We ran DFT (PBEsol) on SnCd4S3Se2 (#44) and found that its Debye characteristic temperature from elastic data is 271.4 K.

When In4BSb5 (#160) is calculated with DFT (PBEsol), the Debye characteristic temperature from elastic data is 199.7 K.

We ran DFT (PBEsol) on SnPd2Ca (#123) and found that its Debye characteristic temperature from elastic data is 231.1 K.

We ran DFT (PBEsol) on TaAlSrBaO6 (#216) and found that its Debye characteristic temperature from elastic data is 561.9 K.